First-principles data

GaSe/BiClTe heterobilayer by r2SCAN+rVV10 → binding energy per unit area 11.5 meV/Å², van der Waals gap 3.69 Å, interface dipole -0.0184 eV
ZrSeS on ZrSe2 by r2SCAN+rVV10 → binding energy per unit area 13.6 meV/Å², van der Waals gap 3.36 Å, interface dipole -0.000706 eV